rhombohedral Sr6YScB6O18 (R-3) by HSE06 => computed direct band gap 6.61 eV, computed band gap including spin-orbit coupling 6.55 eV
YMgGe (P-62m) by r²SCAN => crystal density 4.67 g/cc, formation energy ΔE_cp relative to the most competing phases 80 meV/atom, cohesive energy (E_coh) 3.92 eV per atom, DOS at the Fermi level 0.31 per eV per atom